Relaxed structures from a DFT study of interstitial Ca at the Lomer edge dislocation in Si (Fd-3m)

They can include metastable forms and reference structures, such as a clean host or a free molecule. Learned potentials proposed many of the starting structures, and made any amorphous part.

The defect in the dipole's cell (CaSi560), relaxed in r2SCAN:
561
Lattice="19.118 -19.3038 -1.9265 19.1181 19.3038 1.9234 0 0 15.3992" pbc="T T T"
Si 19.202 -17.247 0.001
Si 21.219 -15.865 -0.001
Si 17.401 -15.83 0.002
Si 15.894 -11.677 0
Si 19.63 -11.737 -0.001
Si 23.469 -11.737 -0.002
Si 12.125 -11.553 0
Si 25.451 -10.378 -0.002
Si 10.192 -10.29 -0.001
Si 14.05 -10.291 -0.001
Si 17.784 -10.317 -0.001
Si 21.554 -10.345 -0.002
Si 8.276 -6.472 -0.001
Si 12.117 -6.471 -0.001
Si 15.828 -6.308 -0.001
Si 19.531 -6.195 -0.002
Si 23.394 -6.171 -0.002
Si 27.337 -6.061 -0.002
Si 31.314 -6.079 -0.003
Si 10.196 -5.237 -0.001
Si 6.494 -5.022 -0.001
Si 13.9 -5.021 -0.002
Si 17.58 -4.814 -0.002
Si 21.395 -4.807 -0.002
Si 33.357 -4.752 -0.003
Si 25.287 -4.748 -0.002
Si 29.35 -4.69 -0.002
Ca 29.26 -1.362 0
Si 9.007 -1.244 -0.001
Si 11.388 -1.244 -0.001
Si 5.417 -0.765 0
Si 14.977 -0.764 -0.002
Si 1.549 -0.709 0
Si 18.837 -0.705 -0.002
Si 22.687 -0.672 -0.001
Si 35.924 -0.674 -0.004
Si 26.502 -0.464 -0.002
Si 32.054 -0.509 -0.002
Si 18.856 -18.591 1.925
Si 17.585 -14.477 1.928
Si 21.397 -14.496 1.924
Si 19.537 -13.102 1.924
Si 23.398 -13.138 1.923
Si 15.828 -12.988 1.926
Si 10.195 -9.01 1.925
Si 14.051 -9.008 1.924
Si 17.784 -8.982 1.924
Si 21.553 -8.955 1.923
Si 25.447 -8.945 1.924
Si 29.316 -8.937 1.923
Si 8.263 -7.746 1.925
Si 12.127 -7.745 1.924
Si 15.895 -7.621 1.924
Si 19.629 -7.561 1.924
Si 23.472 -7.571 1.923
Si 27.374 -7.497 1.925
Si 10.197 -3.992 1.924
Si 6.589 -3.722 1.924
Si 13.807 -3.72 1.923
Si 17.387 -3.458 1.923
Si 21.2 -3.437 1.923
Si 33.52 -3.355 1.92
Si 25.108 -3.35 1.919
Si 8.509 -2.477 1.924
Si 11.885 -2.477 1.924
Si 4.994 -2.098 1.925
Si 15.402 -2.096 1.923
Si 19.19 -2.044 1.924
Si 23.031 -2.018 1.927
Si 35.6 -2.022 1.926
Si 26.927 -1.837 1.947
Si 7.943 1.894 1.924
Si 12.451 1.895 1.924
Si 3.942 2.022 1.925
Si 16.447 2.024 1.924
Si 20.298 2.057 1.925
Si 24.068 2.124 1.948
Si 34.531 2.119 1.941
Si 10.197 3.109 1.924
Si 6.047 3.342 1.924
Si 14.344 3.343 1.924
Si 18.286 3.442 1.924
Si 22.091 3.485 1.93
Si 25.676 3.738 1.928
Si 32.927 3.736 1.927
Si 29.305 4.001 1.926
Si 8.26 7.478 1.924
Si 12.133 7.478 1.924
Si 16.039 7.565 1.924
Si 19.873 7.569 1.923
Si 23.609 7.627 1.924
Si 27.378 7.749 1.924
Si 10.199 8.918 1.924
Si 14.063 8.922 1.924
Si 17.952 8.96 1.923
Si 21.72 8.988 1.923
Si 25.454 9.012 1.923
Si 23.686 12.994 1.923
Si 16.125 13.126 1.923
Si 19.984 13.107 1.923
Si 18.123 14.495 1.924
Si 21.934 14.488 1.923
Si 29.359 -3.283 1.998
Si 31.659 -1.898 1.954
Si 27.603 2.499 1.955
Si 31.002 2.492 1.954
Si 19.202 -17.247 3.849
Si 21.219 -15.867 3.848
Si 19.631 -11.735 3.849
Si 23.47 -11.736 3.848
Si 25.451 -10.377 3.849
Si 10.193 -10.29 3.85
Si 14.05 -10.291 3.849
Si 17.784 -10.317 3.849
Si 21.555 -10.344 3.848
Si 8.276 -6.471 3.849
Si 12.117 -6.47 3.849
Si 15.828 -6.308 3.848
Si 19.532 -6.194 3.848
Si 23.395 -6.168 3.847
Si 10.196 -5.237 3.849
Si 6.493 -5.022 3.849
Si 13.9 -5.021 3.849
Si 17.581 -4.814 3.848
Si 21.395 -4.806 3.849
Si 25.286 -4.741 3.849
Si 9.007 -1.244 3.849
Si 11.388 -1.244 3.849
Si 14.978 -0.764 3.849
Si 18.842 -0.705 3.85
Si 7.55 0.545 3.849
Si 12.845 0.546 3.849
Si 16.783 0.673 3.85
Si 20.651 0.715 3.848
Si 10.197 4.569 3.849
Si 6.172 4.739 3.849
Si 14.218 4.739 3.849
Si 8.235 6.032 3.849
Si 12.158 6.033 3.849
Si 27.385 6.476 3.85
Si 31.231 6.477 3.849
Si 17.956 10.348 3.849
Si 21.725 10.322 3.849
Si 25.458 10.295 3.849
Si 19.88 11.742 3.849
Si 23.614 11.682 3.848
Si 22.129 15.844 3.848
Si 18.315 15.864 3.849
Si 20.323 17.252 3.849
Si 17.398 -15.833 3.852
Si 15.894 -11.677 3.851
Si 12.125 -11.553 3.851
Si 27.332 -6.06 3.853
Si 31.301 -6.069 3.857
Si 29.325 -4.659 3.922
Si 33.347 -4.744 3.852
Si 5.416 -0.765 3.85
Si 1.547 -0.708 3.851
Si 22.703 -0.664 3.852
Si 35.914 -0.665 3.851
Si 26.603 -0.508 3.87
Si 31.988 -0.53 3.865
Si 3.609 0.669 3.851
Si 24.494 0.786 3.871
Si 34.113 0.776 3.861
Si 28.111 1.235 3.853
Si 30.493 1.229 3.853
Si 18.107 4.808 3.85
Si 21.908 4.834 3.855
Si 25.597 5.033 3.856
Si 33.017 5.032 3.854
Si 29.309 5.245 3.853
Si 16.11 6.166 3.85
Si 19.962 6.208 3.851
Si 23.669 6.318 3.851
Si 14.069 10.349 3.853
Si 16.039 11.729 3.851
Si 12.148 11.796 3.855
Si 18.852 -18.592 5.773
Si 17.586 -14.477 5.773
Si 21.396 -14.496 5.773
Si 19.537 -13.102 5.773
Si 23.398 -13.139 5.772
Si 15.825 -12.993 5.774
Si 10.195 -9.009 5.774
Si 14.051 -9.006 5.773
Si 17.784 -8.981 5.774
Si 21.553 -8.954 5.773
Si 25.446 -8.943 5.775
Si 29.314 -8.934 5.773
Si 8.263 -7.745 5.774
Si 12.127 -7.744 5.774
Si 15.895 -7.62 5.773
Si 19.629 -7.561 5.773
Si 23.471 -7.569 5.773
Si 27.372 -7.495 5.781
Si 10.197 -3.992 5.774
Si 6.587 -3.721 5.774
Si 13.809 -3.72 5.773
Si 17.393 -3.458 5.773
Si 21.214 -3.435 5.773
Si 25.154 -3.344 5.773
Si 33.469 -3.342 5.775
Si 29.308 -3.106 5.778
Si 8.508 -2.477 5.774
Si 11.886 -2.477 5.774
Si 4.99 -2.098 5.775
Si 15.406 -2.096 5.773
Si 19.199 -2.047 5.774
Si 23.052 -2.016 5.774
Si 35.574 -2.02 5.774
Si 27.039 -1.886 5.772
Si 31.573 -1.897 5.776
Si 7.943 1.894 5.774
Si 12.451 1.894 5.774
Si 3.942 2.022 5.775
Si 16.447 2.025 5.774
Si 20.3 2.057 5.774
Si 24.071 2.117 5.785
Si 34.531 2.111 5.779
Si 27.613 2.479 5.774
Si 30.998 2.474 5.773
Si 10.198 3.108 5.774
Si 6.048 3.342 5.774
Si 14.344 3.344 5.774
Si 18.288 3.439 5.774
Si 22.095 3.481 5.779
Si 25.687 3.722 5.774
Si 32.921 3.721 5.773
Si 29.307 3.989 5.772
Si 8.26 7.479 5.774
Si 12.132 7.479 5.775
Si 16.039 7.565 5.777
Si 19.87 7.573 5.774
Si 23.608 7.629 5.776
Si 27.379 7.749 5.775
Si 10.197 8.92 5.775
Si 14.064 8.922 5.778
Si 17.95 8.961 5.774
Si 21.719 8.989 5.774
Si 25.454 9.012 5.774
Si 23.684 12.995 5.773
Si 16.118 13.132 5.775
Si 19.981 13.109 5.774
Si 18.118 14.497 5.775
Si 21.932 14.489 5.773
Si 19.202 -17.247 7.696
Si 21.219 -15.867 7.697
Si 17.397 -15.834 7.695
Si 15.894 -11.677 7.696
Si 19.631 -11.735 7.697
Si 23.468 -11.737 7.697
Si 12.125 -11.553 7.696
Si 25.449 -10.378 7.697
Si 10.192 -10.29 7.698
Si 14.05 -10.291 7.697
Si 17.784 -10.317 7.698
Si 21.555 -10.344 7.698
Si 8.275 -6.471 7.699
Si 12.117 -6.47 7.698
Si 15.828 -6.308 7.698
Si 19.532 -6.194 7.698
Si 23.395 -6.167 7.698
Si 27.345 -6.036 7.698
Si 31.277 -6.039 7.697
Si 10.196 -5.237 7.699
Si 6.492 -5.022 7.699
Si 13.9 -5.021 7.698
Si 17.581 -4.814 7.698
Si 21.396 -4.806 7.698
Si 25.287 -4.742 7.698
Si 33.339 -4.743 7.697
Si 29.313 -4.577 7.697
Si 9.007 -1.244 7.698
Si 11.389 -1.244 7.699
Si 5.415 -0.765 7.699
Si 14.981 -0.764 7.698
Si 1.544 -0.708 7.699
Si 18.846 -0.705 7.698
Si 22.712 -0.664 7.698
Si 35.906 -0.664 7.696
Si 26.643 -0.536 7.697
Si 31.964 -0.54 7.697
Si 7.549 0.544 7.699
Si 12.846 0.545 7.698
Si 3.607 0.668 7.699
Si 16.786 0.672 7.698
Si 20.657 0.714 7.697
Si 24.514 0.775 7.698
Si 34.1 0.77 7.697
Si 28.113 1.242 7.697
Si 30.496 1.24 7.697
Si 10.197 4.568 7.699
Si 6.172 4.739 7.699
Si 14.218 4.74 7.699
Si 18.108 4.806 7.699
Si 21.905 4.836 7.698
Si 25.601 5.026 7.697
Si 33.014 5.024 7.697
Si 29.31 5.236 7.697
Si 8.235 6.032 7.699
Si 12.157 6.033 7.699
Si 16.112 6.163 7.699
Si 19.961 6.209 7.698
Si 23.672 6.313 7.698
Si 27.388 6.471 7.698
Si 31.23 6.472 7.697
Si 21.723 10.324 7.698
Si 25.457 10.297 7.698
Si 14.066 10.354 7.704
Si 17.954 10.35 7.699
Si 16.037 11.732 7.7
Si 19.878 11.743 7.699
Si 23.613 11.683 7.698
Si 12.143 11.801 7.71
Si 22.122 15.844 7.698
Si 18.296 15.868 7.699
Si 20.313 17.251 7.699
Si 18.856 -18.591 9.621
Si 17.585 -14.477 9.618
Si 21.396 -14.496 9.622
Si 19.536 -13.102 9.621
Si 23.397 -13.139 9.622
Si 15.828 -12.989 9.621
Si 10.195 -9.01 9.623
Si 14.05 -9.008 9.623
Si 17.784 -8.982 9.623
Si 21.553 -8.955 9.623
Si 25.446 -8.943 9.62
Si 29.314 -8.934 9.621
Si 8.262 -7.746 9.624
Si 12.126 -7.745 9.623
Si 15.894 -7.621 9.623
Si 19.629 -7.561 9.622
Si 23.471 -7.569 9.622
Si 27.372 -7.495 9.614
Si 10.197 -3.992 9.624
Si 6.587 -3.721 9.624
Si 13.809 -3.719 9.623
Si 17.393 -3.458 9.623
Si 21.214 -3.435 9.622
Si 25.153 -3.343 9.622
Si 33.469 -3.342 9.619
Si 29.307 -3.106 9.616
Si 8.508 -2.477 9.623
Si 11.886 -2.477 9.623
Si 4.99 -2.098 9.624
Si 15.406 -2.096 9.623
Si 19.2 -2.047 9.622
Si 23.052 -2.016 9.622
Si 35.574 -2.02 9.619
Si 27.038 -1.886 9.622
Si 31.572 -1.897 9.618
Si 7.943 1.894 9.623
Si 12.451 1.894 9.623
Si 3.942 2.022 9.624
Si 16.447 2.025 9.621
Si 20.3 2.056 9.622
Si 24.071 2.117 9.611
Si 34.53 2.111 9.614
Si 27.612 2.479 9.62
Si 30.998 2.475 9.622
Si 10.198 3.107 9.623
Si 6.048 3.341 9.623
Si 14.344 3.343 9.623
Si 18.29 3.437 9.622
Si 22.095 3.48 9.616
Si 25.687 3.722 9.621
Si 32.921 3.721 9.621
Si 29.307 3.989 9.622
Si 8.259 7.479 9.624
Si 12.132 7.478 9.624
Si 16.04 7.563 9.623
Si 19.87 7.574 9.622
Si 23.608 7.628 9.62
Si 27.379 7.749 9.62
Si 10.197 8.92 9.624
Si 14.065 8.92 9.623
Si 17.95 8.962 9.623
Si 21.719 8.988 9.621
Si 25.454 9.012 9.622
Si 23.683 12.995 9.623
Si 16.113 13.136 9.624
Si 19.978 13.11 9.623
Si 18.114 14.497 9.623
Si 21.93 14.488 9.623
Si 19.202 -17.247 11.546
Si 21.219 -15.866 11.547
Si 17.401 -15.829 11.544
Si 15.894 -11.677 11.547
Si 19.63 -11.737 11.547
Si 23.469 -11.737 11.546
Si 12.125 -11.553 11.547
Si 25.451 -10.377 11.545
Si 10.192 -10.29 11.548
Si 14.05 -10.291 11.548
Si 17.784 -10.317 11.548
Si 21.554 -10.346 11.547
Si 8.276 -6.471 11.549
Si 12.117 -6.471 11.548
Si 15.828 -6.308 11.548
Si 19.531 -6.195 11.547
Si 23.394 -6.168 11.548
Si 27.331 -6.06 11.542
Si 31.3 -6.068 11.538
Si 10.196 -5.237 11.548
Si 6.493 -5.022 11.548
Si 13.9 -5.021 11.548
Si 17.581 -4.814 11.548
Si 21.395 -4.806 11.546
Si 25.285 -4.741 11.546
Si 29.324 -4.658 11.473
Si 33.347 -4.744 11.541
Si 9.007 -1.244 11.548
Si 11.388 -1.244 11.548
Si 5.416 -0.765 11.549
Si 14.979 -0.764 11.547
Si 1.547 -0.708 11.548
Si 18.842 -0.704 11.546
Si 22.704 -0.664 11.545
Si 35.914 -0.665 11.541
Si 26.603 -0.509 11.524
Si 31.986 -0.53 11.529
Si 7.55 0.545 11.548
Si 12.846 0.545 11.548
Si 3.609 0.668 11.549
Si 16.784 0.673 11.545
Si 20.652 0.714 11.547
Si 24.494 0.787 11.525
Si 34.113 0.776 11.533
Si 28.111 1.235 11.541
Si 30.493 1.23 11.542
Si 10.196 4.568 11.548
Si 6.172 4.739 11.548
Si 14.218 4.739 11.548
Si 18.108 4.806 11.546
Si 21.908 4.834 11.539
Si 25.597 5.032 11.539
Si 33.016 5.031 11.54
Si 29.309 5.244 11.541
Si 8.235 6.032 11.548
Si 12.158 6.032 11.548
Si 16.112 6.163 11.547
Si 19.962 6.208 11.544
Si 23.669 6.317 11.544
Si 27.385 6.475 11.546
Si 31.231 6.477 11.545
Si 17.955 10.349 11.548
Si 21.724 10.322 11.546
Si 25.457 10.295 11.547
Si 14.066 10.354 11.544
Si 16.038 11.732 11.547
Si 19.879 11.742 11.547
Si 23.614 11.682 11.547
Si 12.143 11.802 11.538
Si 22.122 15.844 11.548
Si 18.296 15.868 11.547
Si 20.313 17.251 11.547
Si 29.354 -3.282 13.398
Si 31.655 -1.896 13.442
Si 26.931 -1.839 13.445
Si 24.066 2.125 13.447
Si 27.603 2.498 13.439
Si 31.001 2.491 13.443
Si 18.86 -18.588 13.473
Si 17.582 -14.479 13.473
Si 21.396 -14.496 13.472
Si 19.535 -13.103 13.473
Si 23.398 -13.138 13.472
Si 15.827 -12.989 13.473
Si 10.195 -9.01 13.473
Si 14.051 -9.007 13.473
Si 17.784 -8.982 13.473
Si 21.553 -8.955 13.472
Si 25.447 -8.945 13.471
Si 29.317 -8.937 13.472
Si 8.263 -7.746 13.474
Si 12.127 -7.745 13.473
Si 15.895 -7.62 13.473
Si 19.629 -7.561 13.472
Si 23.472 -7.571 13.471
Si 27.374 -7.497 13.47
Si 10.197 -3.992 13.473
Si 6.589 -3.722 13.474
Si 13.807 -3.72 13.473
Si 17.387 -3.458 13.472
Si 21.201 -3.437 13.472
Si 25.11 -3.351 13.477
Si 33.517 -3.355 13.474
Si 8.509 -2.477 13.473
Si 11.885 -2.477 13.473
Si 4.994 -2.098 13.474
Si 15.403 -2.096 13.473
Si 19.191 -2.044 13.471
Si 23.032 -2.017 13.47
Si 35.598 -2.021 13.466
Si 7.943 1.894 13.473
Si 12.451 1.895 13.473
Si 3.941 2.022 13.473
Si 16.448 2.024 13.471
Si 20.298 2.057 13.47
Si 34.531 2.119 13.452
Si 10.197 3.108 13.473
Si 6.047 3.342 13.473
Si 14.344 3.343 13.472
Si 18.287 3.441 13.471
Si 22.09 3.486 13.464
Si 25.676 3.737 13.467
Si 32.926 3.735 13.468
Si 29.305 4.001 13.469
Si 8.259 7.479 13.473
Si 12.133 7.478 13.473
Si 16.04 7.564 13.47
Si 19.873 7.569 13.471
Si 23.609 7.627 13.47
Si 27.378 7.749 13.471
Si 10.197 8.92 13.473
Si 14.065 8.921 13.469
Si 17.952 8.959 13.472
Si 21.72 8.988 13.471
Si 25.454 9.012 13.472
Si 23.684 12.994 13.472
Si 16.117 13.132 13.472
Si 19.981 13.108 13.472
Si 18.118 14.496 13.471
Si 21.932 14.488 13.472
Si 7.55 0.545 15.398
Si 12.844 0.546 15.398
Si 3.61 0.669 15.399
Si 16.781 0.673 15.397
Si 20.644 0.718 15.397
Si 24.434 0.829 15.396
Si 34.157 0.809 15.396
Si 28.058 1.321 15.397
Si 30.532 1.309 15.398
Si 10.197 4.569 15.398
Si 6.172 4.739 15.398
Si 14.219 4.739 15.398
Si 18.107 4.808 15.397
Si 21.913 4.829 15.397
Si 25.598 5.031 15.397
Si 33.015 5.031 15.397
Si 29.309 5.243 15.397
Si 8.235 6.032 15.398
Si 12.158 6.033 15.398
Si 16.11 6.166 15.397
Si 19.965 6.205 15.397
Si 23.67 6.317 15.397
Si 27.385 6.475 15.397
Si 31.23 6.477 15.397
Si 14.069 10.348 15.394
Si 17.957 10.347 15.397
Si 21.725 10.321 15.397
Si 25.457 10.295 15.397
Si 16.04 11.728 15.396
Si 19.88 11.741 15.397
Si 23.614 11.682 15.397
Si 12.148 11.795 15.393
Si 22.128 15.843 15.398
Si 18.314 15.864 15.397
Si 20.322 17.252 15.397
